DFT results

formula & symmetry & case & functional & remark & result \\
\hline
ZrNi$_{2}$Al$_{5}$ & I4/mmm & J ∥ [100] on (001), single crystal, Fuchs-Sondheimer-type diffuse surfaces with p = 0 & r²SCAN + a Boltzmann size-effect model & not checked against measurements; its bulk resistivity comes from a calculation that missed its lab check & ρ$_{film}$ (5 nm, 295 K) 21.5 uOhm cm; ρ$_{film}$ (10 nm, 295 K) 16.5 uOhm cm; ρ$_{film}$ (20 nm, 295 K) 13.7 uOhm cm \\
LuPdIn & P-62m & (0001) top surface, current in that plane and perpendicular to [11-20], single crystal with fully diffuse surfaces & r²SCAN + a Boltzmann size-effect model & not checked against measurements; its bulk resistivity comes from a calculation that missed its lab check; the phonons aren't converged & ρ$_{film}$ (5 nm, 295 K) 66.5 uOhm cm; ρ$_{film}$ (10 nm, 295 K) 61.4 uOhm cm; ρ$_{film}$ (20 nm, 295 K) 58.7 uOhm cm \\
Al4Ca & I4/mmm & (001) top surface, current along [100], single crystal with fully diffuse surfaces & r²SCAN + a Boltzmann size-effect model & not checked against measurements; its bulk resistivity comes from a calculation that missed its lab check & ρ$_{film}$ (5 nm, 295 K) 26.8 uOhm cm; ρ$_{film}$ (10 nm, 295 K) 22.4 uOhm cm; ρ$_{film}$ (20 nm, 295 K) 20.1 uOhm cm \\
CrB-type CaSi & Cmcm & averaged over orientations, single crystal with fully diffuse surfaces & PBEsol + a Boltzmann size-effect model & not checked against measurements; its bulk resistivity comes from a calculation that missed its lab check & ρ$_{film}$ (5 nm, 295 K) 66.4 uOhm cm; ρ$_{film}$ (10 nm, 295 K) 51.6 uOhm cm; ρ$_{film}$ (20 nm, 295 K) 43.7 uOhm cm; ρ$_{film}$ (50 nm, 295 K) 39.1 uOhm cm \\
ε-Au$_{3}$In & - & top-surface normal (011), J ∥ [100], single crystal, p = 0, b > a setting & r²SCAN + a Boltzmann size-effect model & not checked against measurements; its bulk resistivity comes from a calculation that missed its lab check & ρ$_{film}$ (5 nm, 295 K) 17.5 uOhm cm; ρ$_{film}$ (10 nm, 295 K) 13.3 uOhm cm; ρ$_{film}$ (20 nm, 295 K) 11.1 uOhm cm \\
hcp Mg & - & J ∥ [-12-10] on (10-11), single crystal, Fuchs-Sondheimer-type diffuse surfaces with p = 0 & r²SCAN + a Boltzmann size-effect model & - & ρ$_{film}$ (5 nm, 295 K) 12.5 uOhm cm; ρ$_{film}$ (10 nm, 295 K) 8.79 uOhm cm; ρ$_{film}$ (20 nm, 295 K) 6.68 uOhm cm \\
Ti$_{3}$B$_{4}$ & Immm & (111)-oriented single crystal, current in the (111) plane at 90° to [1-10], completely diffuse boundary scattering at the surfaces & r²SCAN + a Boltzmann size-effect model & not checked against measurements; its bulk resistivity comes from a calculation that missed its lab check & ρ$_{film}$ (5 nm, 295 K) 43.8 uOhm cm; ρ$_{film}$ (10 nm, 295 K) 31.8 uOhm cm; ρ$_{film}$ (20 nm, 295 K) 25.3 uOhm cm \\
β-PdCu & - & monocrystalline, zero surface specularity, mean over crystallographic orientations & r²SCAN + SOC + a Boltzmann size-effect model & not checked against measurements; its bulk resistivity comes from a calculation that missed its lab check & ρ$_{film}$ (5 nm, 295 K) 13.7 uOhm cm; ρ$_{film}$ (10 nm, 295 K) 9.14 uOhm cm; ρ$_{film}$ (20 nm, 295 K) 6.61 uOhm cm; ρ$_{film}$ (50 nm, 295 K) 4.95 uOhm cm \\
LiRuIn$_{2}$ & Fm-3m & monocrystalline, zero surface specularity, mean over crystallographic orientations & r²SCAN + SOC + a Boltzmann size-effect model & not checked against measurements; its bulk resistivity comes from a calculation that missed its lab check & ρ$_{film}$ (5 nm, 295 K) 21.3 uOhm cm; ρ$_{film}$ (10 nm, 295 K) 16.6 uOhm cm; ρ$_{film}$ (20 nm, 295 K) 14.1 uOhm cm; ρ$_{film}$ (50 nm, 295 K) 12.6 uOhm cm \\
Ta3AlC2 & P63/mmc & (0001) top surface, current in that plane and perpendicular to [11-20], single crystal with fully diffuse surfaces & r²SCAN + a Boltzmann size-effect model & not checked against measurements; its bulk resistivity comes from a calculation that missed its lab check & ρ$_{film}$ (5 nm, 295 K) 65.6 uOhm cm; ρ$_{film}$ (10 nm, 295 K) 47.6 uOhm cm; ρ$_{film}$ (20 nm, 295 K) 36.7 uOhm cm \\
CoSn-type NiIn & - & monocrystalline, zero surface specularity, mean over crystallographic orientations & r²SCAN + a Boltzmann size-effect model & not checked against measurements; its bulk resistivity comes from a calculation that missed its lab check & ρ$_{film}$ (5 nm, 295 K) 44.6 uOhm cm; ρ$_{film}$ (10 nm, 295 K) 31.5 uOhm cm; ρ$_{film}$ (20 nm, 295 K) 24.2 uOhm cm; ρ$_{film}$ (50 nm, 295 K) 19.4 uOhm cm \\
S-phase Al$_{2}$CuMg & - & monocrystalline, zero surface specularity, mean over crystallographic orientations & PBEsol + a Boltzmann size-effect model & not checked against measurements; its bulk resistivity comes from a calculation that missed its lab check & ρ$_{film}$ (5 nm, 295 K) 17.5 uOhm cm; ρ$_{film}$ (10 nm, 295 K) 12.1 uOhm cm; ρ$_{film}$ (20 nm, 295 K) 9.12 uOhm cm; ρ$_{film}$ (50 nm, 295 K) 7.17 uOhm cm \\
half-Heusler NiZnSb & - & monocrystalline, zero surface specularity, mean over crystallographic orientations & r²SCAN + SOC + a Boltzmann size-effect model & not checked against measurements; its bulk resistivity comes from a calculation that missed its lab check & ρ$_{film}$ (5 nm, 295 K) 17.5 uOhm cm; ρ$_{film}$ (10 nm, 295 K) 12.9 uOhm cm; ρ$_{film}$ (20 nm, 295 K) 10.4 uOhm cm; ρ$_{film}$ (50 nm, 295 K) 8.89 uOhm cm \\
Mg$_{2}$Ni$_{3}$P & R-3m & (10-10)-oriented single crystal, current in the (10-10) plane at 90° to [-12-10], completely diffuse boundary scattering at the surfaces & r²SCAN + a Boltzmann size-effect model & not checked against measurements; its bulk resistivity comes from a calculation that missed its lab check & ρ$_{film}$ (5 nm, 295 K) 14.1 uOhm cm; ρ$_{film}$ (10 nm, 295 K) 11.6 uOhm cm; ρ$_{film}$ (20 nm, 295 K) 10.5 uOhm cm \\
half-Heusler MgPdSb & F-43m & monocrystalline, zero surface specularity, mean over crystallographic orientations & r²SCAN + SOC + a Boltzmann size-effect model & not checked against measurements; its bulk resistivity comes from a calculation that missed its lab check & ρ$_{film}$ (5 nm, 295 K) 22.3 uOhm cm; ρ$_{film}$ (10 nm, 295 K) 16.7 uOhm cm; ρ$_{film}$ (20 nm, 295 K) 13.7 uOhm cm; ρ$_{film}$ (50 nm, 295 K) 12.0 uOhm cm \\
In & I4/mmm & (101) top surface, current in that plane and perpendicular to [010], single crystal with fully diffuse surfaces & r²SCAN + a Boltzmann size-effect model & - & ρ$_{film}$ (5 nm, 295 K) 17.9 uOhm cm; ρ$_{film}$ (10 nm, 295 K) 13.8 uOhm cm; ρ$_{film}$ (20 nm, 295 K) 11.8 uOhm cm \\